Calculated properties

When a-In-W-O (In:W = 5:1) containing an H_i defect (165-atom sample no. 1) is calculated with r²SCAN (remark: a learned potential made the glass; not checked against measurements), the average relative energy across all O sites, with the most stable configuration found as zero, charge +1 is 0.91 eV and the site-to-site energy standard deviation over all O sites, charge +1 is 0.40 eV.